According to DFT-r2SCAN, CaBe2Ge2-type NdIr<sub>2</sub>Si<sub>2</sub> (remark: 4f moments left out) has a magnetization M of 0.00 μB per atom.
At the DFT-r2SCAN level, Nb<sub>3</sub>Mo intermetallic (#225) shows a magnetization M of 0.00 μB per atom.
According to DFT-r2SCAN, PdS2 (C2/c) has a magnetization M of 0.00 μB per atom.
At the DFT-r2SCAN level, Te2SeO7 (Pmn21) shows a magnetization M of 0.00 μB per atom.
According to DFT-r2SCAN, the lithium bismuth oxide Li<sub>5</sub>BiO<sub>5</sub> (#12) has a magnetization M of 0.00 μB per atom.
At the DFT-PBEsol level, Sm2Ti2O7 (Fd-3m) (remark: 4f moments left out) shows a magnetization M of 0.00 μB per atom.
According to DFT-r2SCAN, Cs<sub>2</sub>KTa(O<sub>2</sub>)<sub>4</sub> (#121) has a magnetization M of 0.00 μB per atom.
According to r2SCAN+rVV10, Cu2ZrTe3 (C2/m) has a magnetization M of 0.00 μB per atom.
According to HSEsol, cubic spinel ZnIn<sub>2</sub>O<sub>4</sub> has a magnetization M of 0.00 μB per atom.
According to DFT-r2SCAN, the nickel zinc silicide Ni<sub>2</sub>Zn<sub>3</sub>Si (#227) has a magnetization M of 0.00 μB per atom.
According to DFT-r2SCAN, K<sub>3</sub>Pt<sub>4</sub>Pb<sub>4</sub> intermetallic (#217) has a magnetization M of 0.00 μB per atom.
According to r2SCAN+rVV10, RbCdGeAs<sub>2</sub> (#2) has a magnetization M of 0.00 μB per atom.
According to DFT-r2SCAN, NdNiRu intermetallic (#74) (remark: 4f moments left out; the magnetic order is undecided) has a magnetization M of 0.06 μB per atom.
At the r2SCAN+rVV10 level, MgCdTeSe (#160) shows a magnetization M of 0.00 μB per atom.
At the DFT-HSE06 level, huntite-type NdGa<sub>3</sub>(BO<sub>3</sub>)<sub>4</sub> (remark: 4f moments left out) shows a magnetization M of 0.00 μB per atom.
According to DFT-r2SCAN, Hf7ZrO16 (P1) has a magnetization M of 0.00 μB per atom.